Calculated properties

| Formula | Case | Functional | Remark | Result |
|---|---|---|---|---|
| the reaction CH3CH2I* → C2H5* + I* on Mo(110) precovered with 5.3 Br per nm² | 1.12 nm² cell | harmonic transition-state theory on rev-vdW-DF2 | this method missed its lab check on clean surfaces' barriers; the layer rearranges into a higher form than its reference, and a lower one may exist; any barrier to entering the layer is left out | log10 of the reaction probability per collision from the gas (300 °C, if the layer doesn't block it) -0.1 |
| the reaction HCHO* → HCO* + H* on Ir(111) precovered with 1.9 (Cp) per nm² | 1.61 nm² cell | harmonic transition-state theory on rev-vdW-DF2 | this method missed its lab check on clean surfaces' barriers; the layer has a lower arrangement that the search missed; any barrier to entering the layer is left out; the saddle is mainly another motion than the bond's breaking | log10 of the reaction probability per collision from the gas (300 °C, if the layer doesn't block it) 0.0 |
| reaction Rh(C2H4)2(Cp)* → Rh(cyclo[CCHCHCHCH])(C2H4)2* + H* on Rh(100) | - | harmonic transition-state theory on rev-vdW-DF2 | this method missed its lab check on barriers; the barrier may be far too high, as the path may not begin at the reactant's lowest pose | log10 of the reaction probability per collision from the gas (300 °C) 0.0 |
| reaction Ru(dmpd)2* → Ru(CH3C(CH)CHC(CH2)CH3)(dmpd)* + H* on Ru(0001) precovered with 5.0 O per nm² | 1.59 nm² cell, dmpd: 2,4-dimethylpentadienyl | harmonic transition-state theory on RPBE//rev-vdW-DF2 | any barrier to entering the layer is left out; may be too fast, as any rise to the separated fragments isn't counted | log10 of the reaction probability per collision from the gas (300 °C, if the layer doesn't block it) -18.5 |
| Cl transfer to the surface (Al(CH₃)₂Cl* → Al(CH₃)₂* + Cl*) on the Al-terminated Al₃Ta(110) slab with a preadsorbed F layer of 15.1 atoms nm⁻² | surface cell area 1.4 nm² | harmonic transition-state theory on r2SCAN+rVV10//rev-vdW-DF2 | the same calculation in rev-vdW-DF2 missed its lab check on clean surfaces' barriers; the layer has a lower arrangement that the search missed; the surface itself rearranges; counts from the reactant's rearranged layer; the search may have missed a lower arrangement of the layer; may include a further rebuilding of the surface; any barrier to entering the layer is left out; may be too fast, as any rise to the separated fragments isn't counted | log10 of the reaction probability per collision from the gas (300 °C, if the layer doesn't block it) 0.0 |
| Si₃H₈* → SiH₃SiH₂SiH₂* + H* over Si-terminated TaSi₂(101̄2) in the presence of 7.9 CH₃O per nm² | surface cell area 1.53 nm² | harmonic transition-state theory on r2SCAN+rVV10//rev-vdW-DF2 | the same calculation in rev-vdW-DF2 missed its lab check on clean surfaces' barriers; the layer has a lower arrangement that the search missed; the surface itself rearranges; counts from the reactant's rearranged layer; the top may be too high, as its layer is in a higher form than the reactant's; the search may have missed a lower arrangement of the layer; may include a further rebuilding of the surface; getting through the layer probably has a higher barrier | log10 of the reaction probability per collision from the gas (300 °C, if the layer doesn't block it) -11.3 |
| reaction CoCp2* → Co(cyclo[CCHCHCHCH])(Cp)* + H* on Co/Si-terminated CoSi(100) precovered with 3.8 I per nm² | surface cell area 1.56 nm² | harmonic transition-state theory on optB88-vdW//rev-vdW-DF2 | the same calculation in rev-vdW-DF2 missed its lab check on clean surfaces' barriers; the search may have missed a lower arrangement of the layer; any barrier to entering the layer is left out; may be too fast, as any rise to the separated fragments isn't counted | log10 of the reaction probability per collision from the gas (300 °C, if the layer doesn't block it) 0.0 |
| the reaction NiCp(NO)* → Ni(cyclo[CCHCHCHCH])(NO)* + H* on Ni-terminated δ-Ni2Si(100) (axes b < a < c) precovered with 13.4 Si per nm² | 1.05 nm² cell | harmonic transition-state theory on r2SCAN+rVV10//rev-vdW-DF2 | the same calculation in rev-vdW-DF2 missed its lab check on clean surfaces' barriers; the surface itself rearranges; may be too fast, as any rise to the separated fragments isn't counted | log10 of the reaction probability per collision from the gas (300 °C) 0.0 |
| surface reaction AlI₃(ads) → AlI₂(ads) + I(ads) on Al/Sc-terminated Al₃Sc(111) initially covered with 8.6 Cl adatoms per nm² | surface cell area 1.16 nm² | harmonic transition-state theory on rev-vdW-DF2 | this method missed its lab check on clean surfaces' barriers; the saddle has no imaginary mode on a rigid slab; any barrier to entering the layer is left out; may be too fast, as any rise to the separated fragments isn't counted | log10 of the reaction probability per collision from the gas (300 °C, if the layer doesn't block it) -7.2 |
| reaction Al(C₂H₅)₂Cl* → Al(C₂H₅)Cl* + C₂H₅* on Al-terminated γ-TiAl(110) | - | harmonic transition-state theory on RPBE//rev-vdW-DF2 | - | log10 of the reaction probability per collision from the gas (300 °C) -2.7 |
| SiH₃CH₃* → CH₃* + SiH₃* on Si-terminated CoSi₂(111) with 6.3 CH₂CHCH₂ nm⁻² preadsorbed | surface cell area 1.12 nm² | harmonic transition-state theory on RPBE//rev-vdW-DF2 | the barrier may be too high, as the path starts above the reactants' lowest state; a structure isn't fully relaxed; the surface itself rearranges; the layer rearranges into a higher form than its reference, and a lower one may exist; the search may have missed a lower arrangement of the layer; the barrier may be too low, as DFT didn't follow the whole path | log10 of the reaction probability per collision from the gas (300 °C, if the layer doesn't block it) -40.3 |
| reaction SiH₂I₂* → SiHI₂* + H* on Si-terminated tetragonal MoSi₂(112) precovered with 9.7 CO per nm² | surface cell area 1.24 nm² | harmonic transition-state theory on r2SCAN+rVV10//rev-vdW-DF2 | the same calculation in rev-vdW-DF2 missed its lab check on clean surfaces' barriers; the layer has a lower arrangement that the search missed; the surface itself rearranges; counts from the reactant's rearranged layer; the top may be too high, as its layer is in a higher form than the reactant's; may include a further rebuilding of the surface | log10 of the reaction probability per collision from the gas (300 °C, if the layer doesn't block it) -32.1 |